arsenic trioxide (As2O3) [#43] (gap: HSE06, wavelength: 589, thickness: 500) was studied in r2SCAN+D4 with independent particles and HSE06's gap, where its ε∞ (IPA) equals 3.30.
Within r2SCAN with independent particles and HSE06's gap, RbKO (rubidium potassium oxide) [#129] (gap: HSE06, wavelength: 589, thickness: 500) is found to have an ε∞ (IPA) of 3.08.
Within r2SCAN with independent particles and HSE06's gap, ordered Cu3Ta0.5Nb0.5S4 [#216] (gap: HSE06, wavelength: 589, thickness: 500) is found to have an ε∞ (IPA) of 6.31.
Sr2FeH6 (strontium iron hydride) [#225] (gap: G0W0, wavelength: 589, thickness: 500) was studied in r2SCAN with independent particles and G0W0's gap, where its ε∞ (IPA) equals 3.90.
HgZn2Cl6 (mercury zinc chloride) [#12] (gap: HSE06, wavelength: 589, thickness: 500) was studied in r2SCAN+rVV10 with independent particles and HSE06's gap, where its ε∞ (IPA) equals 3.57.
MgV4O5 (magnesium vanadium oxide) [#139] (gap: HSE06, wavelength: 589, thickness: 500) was studied in r2SCAN with independent particles and HSE06's gap, where its ε∞ (IPA) equals 5.05.
TaCsB2O6 [#9] (gap: HSE06, wavelength: 589, thickness: 500) was studied in r2SCAN+rVV10 with independent particles and HSE06's gap, where its ε∞ (IPA) equals 3.17.
Within r2SCAN+D4 with independent particles and HSE06's gap, MoNICl2 [#2] (gap: HSE06, wavelength: 589, thickness: 500) is found to have an ε∞ (IPA) of 6.88.
BaHgC2O6 [#14] (gap: HSE06, wavelength: 589, thickness: 500) was studied in r2SCAN with independent particles and HSE06's gap, where its ε∞ (IPA) equals 2.83.
europium orthosilicate (Eu2SiO4) [#12] (gap: HSE06, wavelength: 589, thickness: 500) was studied in r2SCAN with independent particles and HSE06's gap, where its ε∞ (IPA) equals 4.00.
Within r2SCAN with independent particles and HSE06's gap, BiAlO3 [Cm] (gap: HSE06, wavelength: 589, thickness: 500) is found to have an ε∞ (IPA) of 5.04.
Within r2SCAN+rVV10 with independent particles and HSE06's gap, KAs4O6(N3) [P6/mmm] (gap: HSE06, wavelength: 589, thickness: 500) is found to have an ε∞ (IPA) of 3.61.
Within r2SCAN+rVV10 with independent particles and HSE06's gap, Pb2InBr5 (lead indium bromide) [#140] (gap: HSE06, wavelength: 589, thickness: 500) is found to have an ε∞ (IPA) of 5.81.
Within r2SCAN with independent particles and HSE06's gap, Cs2LiBiF6 (cesium lithium bismuth fluoride) [#225] (gap: HSE06, wavelength: 589, thickness: 500) is found to have an ε∞ (IPA) of 2.68.
Within r2SCAN with independent particles and G0W0's gap, NaRhO2 [Fd-3m] (gap: G0W0, wavelength: 589, thickness: 500) is found to have an ε∞ (IPA) of 5.48.
CdPtB2O6 [#148] (gap: HSE06, wavelength: 589, thickness: 500) was studied in r2SCAN+rVV10 with independent particles and HSE06's gap, where its ε∞ (IPA) equals 4.38.
Within r2SCAN with independent particles and HSE06's gap, ordered Mg0.5Zn0.5SiP2 [#7] (gap: HSE06, wavelength: 589, thickness: 500) is found to have an ε∞ (IPA) of 8.28.
CsBi2CuS4 (cesium bismuth copper sulfide) [#36] (gap: HSE06, wavelength: 589, thickness: 500) was studied in r2SCAN+rVV10 with independent particles and HSE06's gap, where its ε∞ (IPA) equals 10.15.
Within r2SCAN with independent particles and G0W0's gap, CsPH2 [#11] (gap: G0W0, wavelength: 589, thickness: 500) is found to have an ε∞ (IPA) of 2.78.
Within r2SCAN with independent particles and HSE06's gap, beryllium carbonate (BeCO3) [#152] (gap: HSE06, wavelength: 589, thickness: 500) is found to have an ε∞ (IPA) of 2.68.
Na2MgF4 (sodium magnesium fluoride) [#55] (gap: HSE06, wavelength: 589, thickness: 500) was studied in r2SCAN with independent particles and HSE06's gap, where its ε∞ (IPA) equals 1.80.
Within r2SCAN+rVV10 with independent particles and HSE06's gap, Tl2Y2SnS5 (thallium yttrium tin sulfide) [#160] (gap: HSE06, wavelength: 589, thickness: 500) is found to have an ε∞ (IPA) of 8.05.
Cr3TiO6 [P1] (gap: HSE06, wavelength: 589, thickness: 500) was studied in r2SCAN+U with independent particles and HSE06's gap, where its ε∞ (IPA) equals 5.61.
KCr2F6 (potassium chromium fluoride) [#2] (gap: HSE06, wavelength: 589, thickness: 500) was studied in r2SCAN+U with independent particles and HSE06's gap, where its ε∞ (IPA) equals 2.23.